First-principles data

- gas-phase reaction YI3 + H2O → YI2(OH) + HI: ωB97M(2)//PBE0-D3(BJ) (remark: not checked against measurements) enthalpy change of the reaction at 298 K 26.0 kJ mol⁻¹
- the gas-phase protolysis AlF3 + HCOOH → Al(HCOO)F2 + HF: PBE0-D3(BJ)//ωB97X-D3(BJ) ΔH of reaction at 298 K -37.3 kJ mol⁻¹